Computed values

When Pd$_2$Ba$_2$LiNaH$_6$ in P$\bar{3}$m1 is calculated with WC, the average electron effective mass is 0.43 m₀.